Calculated properties

Crystal & Space group & Functional & Smallest vertical gap relative to the band gap E$_{g}$, both from DD-r2SCANH [eV] \\
\hline
hexagonal actinium fluoride (AcF$_{3}$) & P6$_{3}$/mmc & DD-r2SCANH with spin-orbit coupling & 0.00 \\
tetragonal BeLiAs & P4/nmm & DD-r2SCANH with spin-orbit coupling & 0.34 \\
monoclinic lithium dititanate (Li$_{2}$Ti$_{2}$O$_{5}$) & P2/m & DD-r2SCANH & 0.16 \\
orthorhombic Li$_{2}$CsBr$_{3}$ & Immm & DD-r2SCANH with spin-orbit coupling & 0.00 \\
rhombohedral Cu$_{3}$SbSe$_{3}$ & R$\bar{3}$ & DD-r2SCANH with spin-orbit coupling & 0.06 \\
cubic Ba$_{2}$LiNaF$_{6}$ & Fm$\bar{3}$m & DD-r2SCANH with spin-orbit coupling & 0.00 \\
monoclinic Cd$_{2}$Mg$_{3}$S$_{5}$ & C2 & DD-r2SCANH with spin-orbit coupling & 0.00 \\
tetragonal zinc indium telluride (ZnIn$_{2}$Te$_{4}$) & I$\bar{4}$ & DD-r2SCANH with spin-orbit coupling & 0.00 \\
Ag2TeS3 & Cc & DD-r2SCANH with spin-orbit coupling & 0.00 \\
triclinic NaH$_{2}$BS$_{3}$O$_{12}$ & P1 & DD-r2SCANH & 0.17 \\
AlP3O9 & Pnma & DD-r2SCANH & 0.10 \\
BeThO3 & Pm-3m & DD-r2SCANH with spin-orbit coupling & 0.00 \\